PdIrCs2O6 in No. 164, neutral hydrogen interstitial defect, cell size N_atoms = 30
functional: r2SCAN
remark: not the ground state
largest shift of a host atom: 0.297 Å

Ba2Si in No. 62, (010) surface plane, 13.2 Å slab
functional: r2SCAN
ionization potential: 2.29 eV

NiIrBaAs2 in No. 119, neutral interstitial nickel, cell size N_atoms = 25
functional: r2SCAN
largest shift of a host atom: 1.245 Å

CuCo2Nb2 in No. 127
functional: HSE06
density of states within about 0.4 eV of the Fermi level: 0.490 states/eV per atom

Ca3IrAl3Si2, (10-10) film, about 12 Å thick (on the ordered crystal's own axes), with Sr for the outermost Ca
functional: HSE06
theoretical band gap: 0.00 eV

Cs2Se in Fdd2, (010) surface, 19.2 Å film
functional: HSE06
ionization potential: 3.00 eV

Al12W2NbTi in No. 47, neutral missing aluminum atom (site 1 of 6), pure-element reservoirs, 32-atom supercell
functional: PBEsol
defect formation energy: 1.02 eV

VW2Ta2C5 in No. 139
functional: PBEsol
elastic constant C33: 745.1 GPa
elastic constant C44: 168.1 GPa
Poisson's ratio (Hill average): 0.250
longitudinal speed of sound in a polycrystal: 6.840 km/s
transverse speed of sound in a polycrystal: 3.948 km/s
elastic Debye temperature: 600.1 K

PtNiCuAl in Pmmm, Fe substituting for Ni, 1 in 8
functional: PBEsol
substitution energy: 0.92 eV

InAl2N2As in Cm, C substituting for N (site 1 of 4), 1 in 12
functional: r2SCAN
lattice constant a: 13.16 Å
lattice constant b: 3.460 Å
lattice constant c: 8.575 Å
mean distance from the doped site to its 3 nearest neighbours: 1.989 Å
change in volume per atom: 0.180 %

Co6Ga5Al in Cmmm, neutral Co vacancy (next to 1 Al and 7 Ga), 36-atom cell
functional: r2SCAN
density of states within about 0.4 eV of the Fermi level: 0.462 states/eV per atom

Al3ScN4 in No. 38, substitutional carbon on the nitrogen site (next to 4 Al), 1 of 32 replaced
functional: r2SCAN
net spin moment of the cell: 1 μB
largest spin moment on one atom: 0.455 μB

Pt7Rh2La3 in No. 12, neutral missing rhodium atom, cell size N_atoms = 36
functional: r2SCAN
mean outward shift of the defect site's first shell of neighbours: -0.007 Å
largest shift of a host atom: 0.145 Å

CoNbP in No. 62, (100) surface plane, 6.1 Å slab
functional: HSE06
theoretical band gap: 0.00 eV

Ag3PTe4 in No. 31, (100) surface plane, 8.6 Å slab
functional: SOGGA
ionization potential: 4.49 eV

In2Ba3As3P in No. 8
functional: r2SCAN
energy of mixing from Ba3In2As4 and Ba3In2P4 in the C2/m structure: 12.38 meV/atom

Al4Se3S3 in No. 8
functional: PET-OMat-S+D3(BJ) (machine-learned potential)
volume: 20.9 Å³ per atom

SnGeSi4N8 in No. 82, neutral interstitial silicon, pure-element reservoirs, 56-atom supercell
functional: AM05
remark: doubtful: it includes the strain energy of another functional's geometry
defect formation energy: 5.26 eV

InPd3 in No. 221, substitutional iron on the palladium site, 1 of 24 replaced
functional: BEEF-vdW
density of states within about 0.4 eV of the Fermi level: 0.652 states/eV per atom
spin polarisation near the Fermi level: -16.54 %
net spin moment of the cell: 4.407 μB
largest spin moment on one atom: 3.242 μB

InScN2 in No. 6, substitutional silicon on the indium site (site 1 of 3), 1 of 6 replaced
functional: r2SCAN
substitution energy: 0.40 eV

ThNa2K2O4 in No. 12, substitutional calcium on the potassium site, 1 of 6 replaced
functional: HSE06
substitution energy: -1.14 eV

BaGe2P2 in No. 105, substitutional calcium on the barium site (14-fold site), 1 of 8 replaced
functional: r²SCAN+D3(BJ)
theoretical widest gap near the Fermi level: 0.808 eV
theoretical gap between filled and empty levels: 0.808 eV

Ga2In4PAs5 in No. 25, substitutional silicon on the arsenic site (site 3 of 5), 1 of 10 replaced
functional: r2SCAN
substitution energy: 1.70 eV

MgB4 in No. 62, substitutional copper on the magnesium site, 1 of 8 replaced
functional: HSE06
theoretical widest gap near the Fermi level: 0.392 eV
theoretical gap between filled and empty levels: 0.000 eV